Q: What does GGA-PBEsol give for the NaCl-type KI (001) surface (17.5 Å thick film)?
A: The surface formation energy is 0.10 J/m2.
When it is measured, the surface energy is 0.139 J/m² ((001) face, extrapolated to 0 K, cleavage or contact angle).

Task: estimate the GGA-PBEsol result for the baddeleyite-type HfO₂ (001) surface (7.9 Å thick film) (remark: doubtful: it includes the strain energy of another functional's geometry).
Answer: surface formation energy 1.52 J/m2

Q: What does GGA-PBE give for the Ni₂B (101) surface in I4/mcm (6.5 Å thick film)?
A: The surface formation energy is 2.24 J/m2.

Task: estimate the PW91 result for the OsO₂ (001) surface in P4₂/mnm (9.6 Å thick film).
Answer: surface formation energy 2.05 J/m2

Q: What does PET-OMat-S (machine-learned potential) give for the V₂MgO₆ (110) surface in C2/m (13.0 Å thick film)?
A: The surface formation energy is 0.52 J/m2.

Q: What does GGA-PBE give for the ZnCd₂S₃ (112̄0) surface in P3m1 (6.1 Å thick film)?
A: The surface formation energy is 0.36 J/m2.

Task: estimate the GGA-PBE result for the hcp Co (0001) surface (10.1 Å thick film).
Answer: surface formation energy 2.13 J/m2
In the lab, Co (β (HCP), P63/mmc) shows a mean surface energy of 2.1 J/m².

Task: estimate the PET-MAD-S 1.6 (machine-learned potential) result for the alpha-GaAgO₂ (112̄0) surface (6.0 Å thick film).
Answer: surface formation energy 1.02 J/m2